{"compound": "indium gallium antimonide InGaSb2", "space_group": "P3m1, no. 156", "method": "PET-OMAD-S (machine-learned potential)", "C44 [GPa]": 18.65, "Poisson's ratio (Voigt–Reuss–Hill average)": 0.291, "estimated Vickers hardness (empirical correlation) [GPa]": 3.196, "longitudinal wave speed cL in a polycrystal [km/s]": 3.573, "S-wave velocity of the polycrystalline material [km/s]": 1.938, "θD from elastic constants [K]": 203.8}